DFT results

* BN(CH3)2 on the (321) surface of molybdenum: rev-vdW-DF2 shortest bond from adsorbate B to surface Mo 2.26 Å, shortest bond from adsorbate N to surface Mo 2.30 Å, B-N bond length within the adsorbate 1.50 Å, longest N-C bond length within the adsorbate 1.48 Å